Simulation summary

* SiO2 (silicon dioxide) (No. 19), Mg incorporated on the Si sublattice (site 2 of 2), 1 in 16: PBEsol energy of substitution 6.92 eV